Calculated properties

Within rev-vdW-DF2, the band of the symmetric C-H stretch of CH2 bonded to C and Zn (one mode per cell) at the reacting site after the step O-SiMe3* + ZnEt2 → O-ZnEt* + SiMe3Et (earlier: SiMe3(NMe2) binds at O-H and loses NMe2 as HNMe2) on OH-terminated α-cristobalite SiO2(101) with 4.9 single Si-OH groups per nm² (1.6 nm² cell) (remark: not checked against measurements; the product may have lower forms) is found to have a surface-normal component of the infrared intensity per cell of 4.6 km/mol.